First-principles data

| Crystal | Space group | Case | Method | Remark | Result |
|---|---|---|---|---|---|
| Y2NBi | P4/nmm | (100) face, 11.3 Å slab | mBEEF | doubtful | workfunction 3.37 eV |
| AlBiAg2S4 | Pmn21 | P substitutional on S (site 1 of 3), x_P = 12.5% | vdW-DF2 | - | theoretical width of the largest electronic gap close to EF 1.061 eV; theoretical energy gap between occupied and unoccupied states 0.000 eV |